DFT results

crystal	symmetry	system	method	result
alpha-LiH2N	I-4, tetragonal	C_N defect, 12.5% C	r²SCAN	unit-cell parameter a 4.960 angstrom; c 10.26 angstrom; mean dopant–neighbour distance over the 2 closest atoms 1.108 angstrom; relative change in volume per atom 2.375 %
tetragonal ZrO2	-	(100) surface, 9.1 Å film	PBEsol	valence band maximum below the vacuum level 5.1 eV